{"compound": "Zr3Pd2In", "space_group": "P4/mmm", "system": "Pb substituting for In, 1 in 4", "method": "DFT-r2SCAN", "lattice constant a [Å]": 3.234, "lattice constant c [Å]": 11.41, "mean distance from the doped site to its 12 nearest neighbours [Å]": 3.185}
{"compound": "Sc4CNSe2", "space_group": "P2/m", "system": "Ta_{Sc} center (next to 2 C and 1 N), 1 in every 16 substituted", "method": "DFT-r2SCAN", "lattice constant a [Å]": 5.976, "lattice constant b [Å]": 3.452, "lattice constant c [Å]": 6.404, "mean distance from the doped site to its 3 nearest neighbours [Å]": 2.195, "change in volume per atom [%]": -0.786}
{"compound": "K2BaThS4", "space_group": "P2/m", "system": "La_{Th} center, 1 in every 4 substituted", "method": "DFT-r2SCAN", "lattice constant a [Å]": 7.716, "lattice constant b [Å]": 4.342, "lattice constant c [Å]": 7.759, "mean distance from the doped site to its 6 nearest neighbours [Å]": 2.950, "change in volume per atom [%]": 0.589}
{"compound": "In3Ga5Se6S2", "space_group": "P3m1", "method": "r²SCAN+D3(BJ)", "lattice constant a [Å]": 3.806, "lattice constant c [Å]": 32.60}
{"compound": "Ni6InSb", "space_group": "P4/mmm", "method": "DFT-r2SCAN", "lattice constant a [Å]": 3.689, "lattice constant c [Å]": 7.377}
{"compound": "HfZr3Se4Te4", "space_group": "Cm", "method": "r²SCAN+D3(BJ)", "lattice constant a [Å]": 27.02, "lattice constant b [Å]": 3.878, "lattice constant c [Å]": 6.695, "β of the conventional cell [°]": 104.1}
{"compound": "Fe3CoSi4", "space_group": "R3", "method": "DFT-PBEsol", "lattice constant a [Å]": 6.222, "lattice constant c [Å]": 7.647}
{"compound": "Hf3Si2", "space_group": "P4/mbm", "system": "Sb substituting for Si, 1 in 12", "method": "DFT-r2SCAN", "lattice constant a [Å]": 7.044, "lattice constant c [Å]": 3.683, "mean distance from the doped site to its 9 nearest neighbours [Å]": 2.838, "change in volume per atom [%]": 1.849}
{"compound": "β-Y2Si2O7", "space_group": "C2/m", "system": "Br_{O} center (site 1 of 3), 1 in every 21 substituted", "method": "DFT-HSE06", "lattice constant a [Å]": 7.049, "lattice constant b [Å]": 8.955, "lattice constant c [Å]": 4.801, "mean distance from the doped site to its 2 nearest neighbours [Å]": 2.927, "change in volume per atom [%]": 3.443}
{"compound": "PtRh2S4", "space_group": "I41/amd", "system": "Sb_{S} center, 1 in every 16 substituted", "method": "DFT-r2SCAN", "lattice constant a [Å]": 7.017, "lattice constant c [Å]": 9.952, "mean distance from the doped site to its 4 nearest neighbours [Å]": 2.565, "change in volume per atom [%]": 2.115}
{"compound": "Rb5AuO2Po", "space_group": "P4/mmm", "method": "DFT-HSE06", "lattice constant a [Å]": 5.727, "lattice constant c [Å]": 9.588}
{"compound": "Sc5SiSe4", "space_group": "I4/m", "method": "DFT-r2SCAN", "lattice constant a [Å]": 8.668, "lattice constant c [Å]": 5.451, "density [g/cm³]": 4.612, "mean distance to the nearest neighbour [Å]": 2.667, "mean distance from Se to its 6 nearest neighbours [Å]": 2.761}